{"formula": "disordered RuO2 layer on Ru(0001), with 3.8 OH per nm² (a model of ruthenium's native oxide)", "case": "reaction O-H* + HfCpCl3 → O-HfCl3* + CpH (HfCpCl3 = trichloro(cyclopentadienyl)hafnium), 1.57 nm² cell", "xc": "r²SCAN+rVV10", "remark": "a structure isn't fully relaxed; one patch of a glass that a learned potential made", "dTS(H–C) of the bond formed in the reaction [Å]": 1.33, "dTS(Hf–O) of the bond formed in the reaction [Å]": 2.00, "O–H separation at the saddle point for the bond that breaks [Å]": 1.31, "Hf-C interatomic distance at the TS geometry (min. of 5 bonds broken in the reaction) [Å]": 2.59, "longest hafnium–carbon distance in the transition state among the 5 such bonds broken in the reaction [Å]": 3.49, "lower limit of the transition-state imaginary frequency [cm^-1]": 1059}